Simulation summary

Si(100)-(2×1), with one H on each dimer atom, surface Si atom (bonded to 3 Si, and to C of the adsorbate; level with the adsorbate-free surface's top heavy atom) beside the adsorbed product of the step Si-H* + CoCp2 → Si-C5H5* + CoH(C5H5), coverage 0.85 per nm²
functional: r2SCAN ΔSCF on r2SCAN+rVV10 geometries
remark: the product may have lower forms
Si 2p3/2 BE (vs. E_vac of the adsorbate-free surface, one-point calibration to experiment): 104.25 eV
Si 2p3/2 core-level shift with respect to the substrate line: 0.40 eV
initial-state part of BE(Si 2p3/2) − BE(substrate Si 2p3/2): 0.25 eV
screening component of the substrate-referenced silicon 2p3/2 binding-energy shift: 0.15 eV